When In3GaTeSe3 (space group Pm) is calculated with r²SCAN+D3(BJ), the directional harmonic mean hole mass ⟨1/m_h*⟩⁻¹ is 0.235 m_0.
We ran WC on Rb3KNa2Li2Te4 (space group Fmm2) (remark: doubtful) and found that its directional harmonic mean hole mass ⟨1/m_h*⟩⁻¹ is 0.941 m_0.
We ran rev-vdW-DF2 on SnGeSeTe (space group Pm) (remark: doubtful: the gap is so narrow that the bands may be inverted) and found that its directional harmonic mean hole mass ⟨1/m_h*⟩⁻¹ is 0.222 m_0.
When a sheet of Ga2TeS (space group P-3m1) (2 layers) is calculated with rev-vdW-DF2, the directional harmonic mean hole mass ⟨1/m_h*⟩⁻¹ is 0.164 m_0.
When a 2D sheet of SnBiSbTe4 (space group P2/m) (2 layers) is calculated with LAK, the directional harmonic mean hole mass ⟨1/m_h*⟩⁻¹ is 0.363 m_0.
When MoInO4 (space group Cmmm) is calculated with r²SCAN+rVV10, the directional harmonic mean hole mass ⟨1/m_h*⟩⁻¹ is 1.432 m_0 and the highest spin magnetic moment among all atomic sites is 0.622 μ_B.
We ran LDA on CaMg3F8 (space group Pm-3m) and found that its directional harmonic mean hole mass ⟨1/m_h*⟩⁻¹ is 1.848 m_0.
We ran vdW-DF2 on HfTeSe4 (space group P2/m) (remark: doubtful) and found that its directional harmonic mean hole mass ⟨1/m_h*⟩⁻¹ is 0.270 m_0.